NbWSe4 (No. 187) by vdW-DF -> electronic density of states near the Fermi level (within about 0.2 eV) 0.514 states/eV per atom
Zr6MnTe2 (P-62m) by LDA -> electronic density of states near the Fermi level (within about 0.2 eV) 1.010 states/eV per atom, spin polarization around the Fermi energy -6.55 %
TiGeSi (No. 43), ε_biax = +0.8% in the (001) plane by r2SCAN -> electronic density of states near the Fermi level (within about 0.2 eV) 0.343 states/eV per atom
RuCo2Cu (No. 8), ε_biax = -1.5% in the (100) plane by PBEsol -> electronic density of states near the Fermi level (within about 0.2 eV) 1.221 states/eV per atom, average Fermi velocity 2.431 10⁵ m/s, spin polarization around the Fermi energy -26.72 %, maximum local spin moment 1.587 Bohr magnetons
WMo5 (C2/m), +3% biaxial strain in the (100) plane by PBEsol -> electronic density of states near the Fermi level (within about 0.2 eV) 0.592 states/eV per atom, energy relative to the unstrained structure 37.01 meV atom⁻¹, average in-plane stress (tensile positive) 12.62 GPa
TiVO4 (No. 119), ε_biax = -1% in the (110) plane by PBEsol -> electronic density of states near the Fermi level (within about 0.2 eV) 0.506 states/eV per atom, spin polarization around the Fermi energy 87.73 %, maximum local spin moment 0.702 Bohr magnetons, energy relative to the unstrained structure 1.404 meV atom⁻¹, average in-plane stress (tensile positive) -2.096 GPa
MoCrTe6 (Fm-3m) by PBE -> electronic density of states near the Fermi level (within about 0.2 eV) 1.317 states/eV per atom, spin polarization around the Fermi energy 16.42 %, maximum local spin moment 2.642 Bohr magnetons
Co2ZrSi2 (No. 139) by PBE -> electronic density of states near the Fermi level (within about 0.2 eV) 0.535 states/eV per atom, ħω_p (directional average) 4.292 eV, Drude plasma frequency for light polarized in the basal plane 3.592 eV, Drude plasma frequency for light polarized along c 5.428 eV, mean ρ0 × λ over crystal directions 12.60 10⁻¹⁶ Ω m², bulk resistivity × MFP, basal plane 16.64 10⁻¹⁶ Ω m²